DFT results

Calculations on the Sn impurity on the (110) surface of cubic W (#229) (stepped (5 4 -1) surface without reconstruction, 11.6 Å terraces, step edges parallel to [1-11] and decorated with Sn adatoms 8.2 Å apart) with DFT (PBEsol) yield a height above the unrelaxed step edge of 0.05 Å, an offset from the unrelaxed step edge towards the lower terrace of 2.57 Å and a shortest Sn-W distance of 2.82 Å.